Crystal  Symmetry  Case  Method  Remark  DOS near E_F (about ±0.4 eV) [states/eV per atom]
ordered Sn₀.₁₂₅Ge₀.₇₅Si₀.₁₂₅  Cm  neutral Si vacancy (next to 4 Ge), cell size N_atoms = 48  PBEsol  doubtful: it relaxed to a cell whose proportions differ from the given one's by over 8%  0.155
Y2Sc4As3Te3  P-1  -  r2SCAN+D3(BJ)-ATM+SOC  -  0.445